Calculated properties

At the r2SCAN level, the (110) surface of MgNb2Ir3 [P4/mmm] (4.1 Å film) shows a work function of 4.2 eV.
At the PBEsol level, the (100) surface of Ba2Y2Bi2S [I4/mmm] (5.2 Å film) shows a work function of 2.4 eV.
According to BLYP, Mo<sub>4</sub>VGeSi<sub>2</sub>(101) [No. 140] (8.6 Å film) has a work function of 3.7 eV.
According to r2SCAN+SOC, AgBa<sub>2</sub>(10-10) [No. 164] (4.1 Å film) has a work function of 2.3 eV.
At the HSE06+D3(BJ) level, a slab model of the (001) surface of elemental selenium (about 11 Å thick, with S for the outermost Se) shows a work function of 4.8 eV.
According to PBEsol, Sn<sub>5</sub>Ag(100) [No. 65] (5.0 Å film) has a work function of 4.4 eV.
At the PBEsol level, a slab model of the (100) surface of Hf<sub>4</sub>Se (about 8 Å thick, with Zr for the outermost Hf) shows a work function of 3.3 eV.
At the PBEsol level, a (101) film of Ba4CaZn (about 8 Å thick (on the ordered crystal's own axes), with La for the outermost Ba) shows a work function of 2.7 eV.
According to HSE12s, RuSrSi<sub>2</sub>(010) [No. 11] (8.1 Å film) has a work function of 3.3 eV.
At the optPBE-vdW level, Al<sub>4</sub>CuNi<sub>5</sub>(101) [No. 123] (11.3 Å film) shows a work function of 4.4 eV.
According to r2SCAN+D3(BJ), a 2D sheet of triniobium octabromide [No. 164] (2 layers) has a work function of 4.6 eV.
At the r2SCAN level, CuLa<sub>3</sub>(110) [No. 123] (10.3 Å film) shows a work function of 2.7 eV.
According to LDA, PtYP(11-20) [No. 187] (8.2 Å film) has a work function of 4.2 eV.
According to SOGGA, TiHfN(11-20) [No. 156] (15.5 Å film) has a work function of 3.1 eV.
At the PBEsol level, a slab model of the (110) surface of AlAu<sub>2</sub>Ti (about 9 Å thick, with Tl for the outermost Al) shows a work function of 4.3 eV.
At the r2SCAN level, AlGa<sub>2</sub>Ta(100) [No. 139] (7.6 Å film) shows a work function of 4.4 eV.